Ta substituting for Si at the Σ5 (310)[001] symmetric tilt grain boundary of fluorite CoSi2, solute concentration per unit boundary area: 1.12 nm⁻²; DFT (r2SCAN) (remark: not checked against measurements; a lower structure may exist); ΔE_seg, most stable site, referenced to the like site in bulk CoSi2 (negative for binding): -1.31 eV